Crystal, System, Theory, Remark, Result
Zr at the coincidence interface of Mo(110) with TiN(001), "substituting on the most compressed Mo site, one solute atom per 0.84 nm², matched at 12:10 surface cells, rotated by 26.2°, TiN strained by -1.9% and -4.1%", DFT-r2SCAN, "not checked against measurements; an idealized interface, with no sites tried inside the TiN", segregation energy from a substitutional site in bulk Mo (negative if bound) 0.29 eV
Cr at the Σ17 (530)[001] symmetric tilt grain boundary in bcc Mo, one solute atom per 0.87 nm², RPBE, the same calculation in r2SCAN missed its lab check, segregation energy from a substitutional site in bulk Mo (negative if bound) (most stable site) -0.37 eV